r2SCAN meta-GGA run on CuAg5 (space group Cmmm), +3% biaxial strain in the (001) plane finished: cell parameter a = 4.148 Å, cell length b = 12.41 Å, cell length c = 3.854 Å, ρ_calc = 10.09 g/cm^3, ⟨d_NN⟩ = 2.792 Å, minimum distance from Cu to its nearest neighbors = 2.771 Å
MACE-MPA-0 (machine-learned potential) run on cubic ordered Mg0.5Zn0.5Sc2Se4 (space group F-43m), -0.5% (001) biaxial strain finished: volume = 25 Å^3/atom
HSE06 hybrid DFT run on monoclinic AgAuCs2P2Rb2 (space group C2), shear strain of +3.6% between the [010] and [100] directions finished: calculated minimum direct band gap = 1.621 eV, hole conductivity effective mass (directional harmonic mean) = 1.556 m₀, E_strain = 0.949 meV/atom, shearing stress = 0.116 GPa
MACE-MPA-0 (machine-learned potential) run on tetragonal LiPt2Ta (space group P4/mmm) finished: arithmetic mean of the Voigt and Reuss shear moduli = 62.71 GPa, Young's modulus E in the Hill approximation = 160.5 GPa, elastic stiffness constant C11 = 213.1 GPa, elastic stiffness constant C12 = 78.48 GPa, elastic stiffness constant C13 = 88.44 GPa, elastic stiffness constant C33 = 161.6 GPa